Formula	Space group	Theory	Result
hexagonal SnGaNb4C2	No. 187	r²SCAN	Nb–C nearest-neighbor distance 2.19 Å; Nb–Ga nearest-neighbor distance 2.82 Å; Nb–Sn nearest-neighbor distance 2.98 Å
tetragonal AlRu5Sc2Si2	No. 127	r²SCAN	bulk modulus K 197 GPa